Simulation summary

compound, symmetry, functional, result
monoclinic C₁₀H₆Cl₄CuI₂N₂, "C2/m, No. 12", r2SCAN+rVV10, shortest Cu–Cl bond length 2.30 Å
BaFeAtO6, P312, r2SCAN+U, hull distance 38 meV/atom; volumetric mass density 5.75 g/cm^3; E_form (SOC) -1.331 eV atom⁻¹